HSE06 at r2SCAN's lattice run on aluminium nitride (AlN), Y_Al–H_i pair, charge state +1, Cs symmetry finished: H–N bond length at the defect = 1.022 angstrom, H···N distance from the defect H atom to the nearest acceptor it points toward = 2.108 angstrom